4H-SnS2 in P6_3mc, #186 by MVS (remark: doubtful) → hole mass (harmonic mean over directions) 1.476 m_e
CeSnO4 in P4/nmm, 2 + 2 superlattice by MS-PBEl → hole mass (harmonic mean over directions) 1.349 m_e
SnSeS in P3m1, #156, 2:2 superlattice by GLLB-SC → hole mass (harmonic mean over directions) 0.546 m_e
CaMgPN3 in Cm, 1 + 1 superlattice by DFT (PBEsol) (remark: doubtful) → hole mass (harmonic mean over directions) 2.783 m_e